First-principles data

orthorhombic Ga₂TaTe₅ (gallium tantalum telluride) (space group Amm2, no. 38) by r2SCAN+rVV10 -> net magnetization 0.00 μB per atom
orthorhombic Cu₃SnO₄ (copper tin oxide) (space group Pnnm, no. 58) by r2SCAN+rVV10 -> net magnetization 0.00 μB per atom
monoclinic Bi₃GaTe₆ (bismuth gallium telluride) (space group P2₁/c, no. 14) by r2SCAN -> net magnetization 0.00 μB per atom
rhombohedral Ti₇Ru₅Os₄Sb₄ (titanium ruthenium osmium antimonide) (space group R3m, no. 160) by r2SCAN -> net magnetization 0.00 μB per atom
CuBSeS (space group Cc) by r2SCAN -> net magnetization 0.00 μB per atom
Al2RuO6 (space group Pnma) by r2SCAN (remark: the magnetic order is undecided) -> net magnetization 0.22 μB per atom
monoclinic YAu₃O₆ (yttrium gold oxide) (space group C2/c, no. 15) by r2SCAN+rVV10 -> net magnetization 0.00 μB per atom
tetragonal In₂O₃ (indium oxide) (space group P4₂/nmc, no. 137) by r2SCAN -> net magnetization 0.00 μB per atom
orthorhombic La₂HfO₄ (lanthanum hafnium oxide) (space group Pbam, no. 55) by r2SCAN+rVV10 -> net magnetization 0.00 μB per atom
trigonal GeTaS₄ (space group P3m1, no. 156) by r2SCAN+rVV10 (remark: the magnetic order is undecided) -> net magnetization 0.12 μB per atom
tetragonal MgMnScO₄ (magnesium manganese scandium oxide) (space group P4₁22, no. 91) by r2SCAN+U -> net magnetization 0.00 μB per atom
tetragonal PtO(SeO₄) (space group I4̄, no. 82) by r2SCAN+rVV10 (remark: the magnetic order is undecided) -> net magnetization 0.00 μB per atom